According to r2SCAN meta-GGA, Cl interstitial in low-density amorphous InGaZnO$_4$ (5.24 g/cm³) (at a site where it rests at charge -1 as a chloride ion, with Cl bonded to Zn at 2.47 Å, In at 2.64 Å, In at 2.71 Å, Fermi level at the conduction band minimum, against ½Cl2) (remark: a learned potential made the glass; not checked against measurements; one site in one model) has a formation energy at charge -1 of -1.56 eV. According to r²SCAN+rVV10//rev-vdW-DF2, HCOO adsorbed on Rh(111) with a precoverage of 4.0 CH$_3$C nm⁻² (1.01 nm² cell) (remark: the same calculation in rev-vdW-DF2 missed its lab check on clean surfaces; the slab's lower magnetic state isn't used) has a reaction energy to form it from the gases H$_2$O, CH$_4$ and H$_2$ of 1.18 eV and a ΔE$_{ads}$ relative to the clean surface (positive = weaker adsorption) of 0.01 eV.